DFT results

Q: What does r2SCAN give for Cs2TlTiOF5 (I4mm)?
A: The mean atoms-in-molecules (AIM) charge on Cs is 0.91 e, the mean atoms-in-molecules (AIM) charge on Tl is 0.86 e, the mean atoms-in-molecules (AIM) charge on Ti is 2.39 e, the mean atoms-in-molecules (AIM) charge on O is -1.10 e and the mean atoms-in-molecules (AIM) charge on F is -0.80 e.

Q: What does r2SCAN+U give for ZnCrO(AsO4) (Pnma)?
A: The mean atoms-in-molecules (AIM) charge on Zn is 1.37 e, the mean atoms-in-molecules (AIM) charge on Cr is 1.91 e, the mean atoms-in-molecules (AIM) charge on As is 2.86 e and the mean atoms-in-molecules (AIM) charge on O is -1.23 e.

Q: What does r2SCAN give for Sc13Mg2 (P-1)?
A: The mean atoms-in-molecules (AIM) charge on Sc is 0.20 e and the mean atoms-in-molecules (AIM) charge on Mg is -1.23 e.

Task: estimate the r2SCAN result for Nb4W5 (I4/mmm).
Answer: mean atoms-in-molecules (AIM) charge on Nb 0.45 e and mean atoms-in-molecules (AIM) charge on W -0.36 e

Q: What does r2SCAN give for Y3CrB7 (Cmcm)?
A: The mean atoms-in-molecules (AIM) charge on Y is 1.65 e, the mean atoms-in-molecules (AIM) charge on Cr is 0.90 e and the mean atoms-in-molecules (AIM) charge on B is -0.83 e.

Q: What does r2SCAN give for NiCu5Al6 (Cmmm)?
A: The mean atoms-in-molecules (AIM) charge on Ni is -2.04 e, the mean atoms-in-molecules (AIM) charge on Cu is -1.51 e and the mean atoms-in-molecules (AIM) charge on Al is 1.60 e.

Q: What does r2SCAN give for Ca3Ag2 (P4/mbm)?
A: The mean atoms-in-molecules (AIM) charge on Ca is 1.17 e and the mean atoms-in-molecules (AIM) charge on Ag is -1.75 e.

Q: What does r2SCAN give for La2RhIr3P4 (P-4m2)?
A: The mean atoms-in-molecules (AIM) charge on La is 1.60 e, the mean atoms-in-molecules (AIM) charge on Rh is -0.23 e, the mean atoms-in-molecules (AIM) charge on Ir is -0.62 e and the mean atoms-in-molecules (AIM) charge on P is -0.28 e.

Task: estimate the r2SCAN+rVV10 result for La12Co5Ni (C2/m).
Answer: mean atoms-in-molecules (AIM) charge on La 0.75 e, mean atoms-in-molecules (AIM) charge on Co -1.51 e and mean atoms-in-molecules (AIM) charge on Ni -1.50 e

Task: estimate the r2SCAN+rVV10 result for FrGdPo2 (R-3m).
Answer: mean atoms-in-molecules (AIM) charge on Fr 0.73 e, mean atoms-in-molecules (AIM) charge on Gd 1.71 e and mean atoms-in-molecules (AIM) charge on Po -1.22 e

Task: estimate the r2SCAN result for La7Rh4Pt (Cm).
Answer: mean atoms-in-molecules (AIM) charge on La 1.25 e, mean atoms-in-molecules (AIM) charge on Rh -1.75 e and mean atoms-in-molecules (AIM) charge on Pt -1.76 e

Q: What does r2SCAN give for MgInGaS4 (Imma)?
A: The mean atoms-in-molecules (AIM) charge on Mg is 1.70 e, the mean atoms-in-molecules (AIM) charge on In is 1.47 e, the mean atoms-in-molecules (AIM) charge on Ga is 1.36 e and the mean atoms-in-molecules (AIM) charge on S is -1.13 e.

Task: estimate the r2SCAN result for BaEu2Si3O10 (P21/m).
Answer: mean atoms-in-molecules (AIM) charge on Ba 1.67 e, mean atoms-in-molecules (AIM) charge on Eu 2.17 e, mean atoms-in-molecules (AIM) charge on Si 3.31 e and mean atoms-in-molecules (AIM) charge on O -1.60 e

Task: estimate the r2SCAN result for Ta5GaB2 (I4/mcm).
Answer: mean atoms-in-molecules (AIM) charge on Ta 0.84 e, mean atoms-in-molecules (AIM) charge on Ga -1.27 e and mean atoms-in-molecules (AIM) charge on B -1.47 e

Q: What does r2SCAN give for Ca2RuSn2 (C2/m)?
A: The mean atoms-in-molecules (AIM) charge on Ca is 1.37 e, the mean atoms-in-molecules (AIM) charge on Ru is -1.02 e and the mean atoms-in-molecules (AIM) charge on Sn is -0.86 e.

Task: estimate the r2SCAN+U result for Ba2CrPuO6 (Fm-3m).
Answer: mean atoms-in-molecules (AIM) charge on Ba 1.58 e, mean atoms-in-molecules (AIM) charge on Cr 1.88 e, mean atoms-in-molecules (AIM) charge on Pu 2.53 e and mean atoms-in-molecules (AIM) charge on O -1.26 e

Task: estimate the r2SCAN+rVV10 result for C26H30N2NiO4P2S4 (P-1).
Answer: mean atoms-in-molecules (AIM) charge on S -0.95 e

Task: estimate the r2SCAN+rVV10 result for Cs2TiSe2S (P-1).
Answer: mean atoms-in-molecules (AIM) charge on Cs 0.81 e, mean atoms-in-molecules (AIM) charge on Ti 1.72 e, mean atoms-in-molecules (AIM) charge on Se -1.10 e and mean atoms-in-molecules (AIM) charge on S -1.14 e

Q: What does r2SCAN give for Sr3In2 (C2/c)?
A: The mean atoms-in-molecules (AIM) charge on Sr is 1.23 e and the mean atoms-in-molecules (AIM) charge on In is -1.85 e.

Task: estimate the r2SCAN result for Sr3Co4Sn4 (I-43m).
Answer: mean atoms-in-molecules (AIM) charge on Sr 1.32 e, mean atoms-in-molecules (AIM) charge on Co -0.26 e and mean atoms-in-molecules (AIM) charge on Sn -0.73 e

Q: What does r2SCAN give for Nb2FeCo3 (P63/mmc)?
A: The mean atoms-in-molecules (AIM) charge on Nb is 0.92 e, the mean atoms-in-molecules (AIM) charge on Fe is -0.13 e and the mean atoms-in-molecules (AIM) charge on Co is -0.57 e.

Q: What does r2SCAN give for Pd6GeSb2 (P-62m)?
A: The mean atoms-in-molecules (AIM) charge on Pd is -0.23 e, the mean atoms-in-molecules (AIM) charge on Ge is 0.46 e and the mean atoms-in-molecules (AIM) charge on Sb is 0.46 e.

Q: What does r2SCAN give for TiCoIrAl (F-43m)?
A: The mean atoms-in-molecules (AIM) charge on Ti is 1.51 e, the mean atoms-in-molecules (AIM) charge on Co is -0.61 e, the mean atoms-in-molecules (AIM) charge on Ir is -2.88 e and the mean atoms-in-molecules (AIM) charge on Al is 1.99 e.

Q: What does r2SCAN give for WFeIr2 (Pmmm)?
A: The mean atoms-in-molecules (AIM) charge on W is 1.04 e, the mean atoms-in-molecules (AIM) charge on Fe is 0.62 e and the mean atoms-in-molecules (AIM) charge on Ir is -0.83 e.

Task: estimate the r2SCAN+rVV10 result for RbNaSe3 (Cmc21).
Answer: mean atoms-in-molecules (AIM) charge on Rb 0.80 e, mean atoms-in-molecules (AIM) charge on Na 0.85 e and mean atoms-in-molecules (AIM) charge on Se -0.55 e

Task: estimate the r2SCAN result for ZnInAl (P21/m).
Answer: mean atoms-in-molecules (AIM) charge on Zn -0.67 e, mean atoms-in-molecules (AIM) charge on In -0.06 e and mean atoms-in-molecules (AIM) charge on Al 0.73 e

Task: estimate the r2SCAN result for NaZnVO4 (I-4).
Answer: mean atoms-in-molecules (AIM) charge on Na 0.90 e, mean atoms-in-molecules (AIM) charge on Zn 1.38 e, mean atoms-in-molecules (AIM) charge on V 2.25 e and mean atoms-in-molecules (AIM) charge on O -1.13 e

Task: estimate the r2SCAN result for Mg2Nb2O7 (P-1).
Answer: mean atoms-in-molecules (AIM) charge on Mg 1.77 e, mean atoms-in-molecules (AIM) charge on Nb 2.82 e and mean atoms-in-molecules (AIM) charge on O -1.31 e

Task: estimate the r2SCAN+rVV10 result for Tl2AgRuCl6 (C2/m).
Answer: mean atoms-in-molecules (AIM) charge on Tl 0.78 e, mean atoms-in-molecules (AIM) charge on Ag 0.64 e, mean atoms-in-molecules (AIM) charge on Ru 1.19 e and mean atoms-in-molecules (AIM) charge on Cl -0.57 e

Task: estimate the r2SCAN result for MgFeAl4 (Pmma).
Answer: mean atoms-in-molecules (AIM) charge on Mg 1.54 e, mean atoms-in-molecules (AIM) charge on Fe -4.18 e and mean atoms-in-molecules (AIM) charge on Al 0.66 e

Q: What does r2SCAN give for Ba2PtH6 (Cmce)?
A: The mean atoms-in-molecules (AIM) charge on Ba is 1.48 e, the mean atoms-in-molecules (AIM) charge on Pt is -0.29 e and the mean atoms-in-molecules (AIM) charge on H is -0.44 e.

Task: estimate the r2SCAN+rVV10 result for Tl3CmBr6 (P21/c).
Answer: mean atoms-in-molecules (AIM) charge on Tl 0.70 e, mean net Bader charge per curium atom 1.93 e and mean atoms-in-molecules (AIM) charge on Br -0.67 e